initially bare tetragonal SrTiO3(001), TiO2-ended, after replacing 9.9 O per nm² by S (1.21 nm² cell) was studied in r2SCAN+rVV10 (remark: a rebuilt layer, which a real surface needn't reach; from a provisional projection), where its mean ICOHP of the intact back bonds to O before the modification (lifted surface Sr bonded to 4 S of the added atoms) equals -0.66 eV and its mean ICOHP of the intact back bonds to O after the modification (lifted surface Sr bonded to 4 S of the added atoms) equals -0.78 eV.